Task: estimate the LAK on r2SCAN geometries result for an In atom (bonded to 5 O; to 4 O without the defect; 3.44 Å from the defect) at an O vacancy (charge +2; the missing O was bonded to 2 Ga and 2 Zn; nearest metals Ga at 2.1 Å, Zn at 2.2 Å, Zn at 2.3 Å, Ga at 2.3 Å and In at 3.4 Å) in amorphous InGaZnO4 cooled from the melt at 3 K/ps (remark: such values missed their lab check, which had only other elements; a learned potential made the glass).
Answer: nuclear quadrupole interaction constant C_Q(¹¹⁵In) -263 MHz